Computed values

| Compound | Symmetry | System | Method | Result |
|---|---|---|---|---|
| LaCoBN | P4/nmm | - | MACE-MPA-0 (machine-learned potential) | lowest zone-center optical phonon frequency (negative if imaginary) 98.01 cm⁻¹ |
| CoSiN2 | P63/mmc | - | HSE06 hybrid DFT | lowest zone-center optical phonon frequency (negative if imaginary) 90.85 cm⁻¹ |
| HfSn2S6 | P-31m | - | r2SCAN+D3(BJ) | lowest zone-center optical phonon frequency (negative if imaginary) 29.86 cm⁻¹ |
| InNaRbKF6 | F-43m | - | DFT (PBEsol) | lowest zone-center optical phonon frequency (negative if imaginary) -65.54 cm⁻¹ |
| Cd2Zn2SeS3 | P1 | - | PET-OMAD-S+D3(BJ) (machine-learned potential) | lowest zone-center optical phonon frequency (negative if imaginary) 46.44 cm⁻¹ |
| inverse Heusler CoFe2Si | F-43m | biaxially strained by +0.75% in the (001) plane | DFT (PBEsol) | lowest zone-center optical phonon frequency (negative if imaginary) 264.1 cm⁻¹ |
| CuNi4Hf | F-43m | - | MACE-MPA-0 (machine-learned potential) | lowest zone-center optical phonon frequency (negative if imaginary) 103.6 cm⁻¹ |
| AlScBeSe4 | I-4 | - | DFT (PBEsol) | lowest zone-center optical phonon frequency (negative if imaginary) 68.56 cm⁻¹; direction-averaged optical dielectric constant 6.495; n∞ (orientational average) 2.549; ne − no -0.044 |
| TiS2 (titanium disulphide) | P4_2/mnm | under 4 GPa pressure | DFT (PBEsol) | lowest zone-center optical phonon frequency (negative if imaginary) 26.48 cm⁻¹ |
| InSnO3 | P-31m | - | optPBE-vdW | lowest zone-center optical phonon frequency (negative if imaginary) 90.93 cm⁻¹ |
| Zn4S3Te | R3m | -4.5% uniaxial deformation along [0001], cell otherwise fixed | PET-OMAD-S (machine-learned potential) | lowest zone-center optical phonon frequency (negative if imaginary) 34.20 cm⁻¹ |
| MoWSiN | Pmm2 | - | PET-MAD-S 1.6 (machine-learned potential) | lowest zone-center optical phonon frequency (negative if imaginary) 158.9 cm⁻¹ |